{"formula": "Ti(C5Me5)(OMe)3 adsorbed on α-cristobalite SiO2(101) with 4.9 single silanols per nm²", "case": "0.61 intact molecules per nm²", "xc": "r2SCAN+rVV10", "adsorption-induced deformation energy of the surface [eV]": 0.41, "adsorbate deformation energy [eV]": 0.28, "interaction energy between the deformed adsorbate and the deformed surface [eV]": -1.99, "adsorption energy contribution from nonlocal vdW correlation [eV]": -0.51}